Computed values

Formula	Symmetry	System	Method	Remark	Integrated spin magnetization in the atom's Voronoi volume [electrons]
hafnia	No. 29	nitrogen–tantalum complex (N$_{O}$–Ta$_{Hf}$), charge +1, spin 1/2, on the O site with 3 Hf at a mean 2.10 Å, about C1 symmetry, nucleus: Ta with 1 N at 2.00 Å and 6 O at 2.02 to 2.15 Å, part of the defect, 2.0 Å from the atom with the most spin	r2SCAN on HSE06 geometries	the electron may be partly the host's own	-0.013
3C-silicon carbide	-	carbon–nitrogen complex (C$_{Si}$–N$_{C}$), 3C polytype, charge 0, spin 1/2, about C3v symmetry, nucleus: Si with 4 C at 1.87 to 1.94 Å, 3.05 Å from the atom with the most spin, mean of 6 alike	PBEsol on HSE06 geometries	-	0.017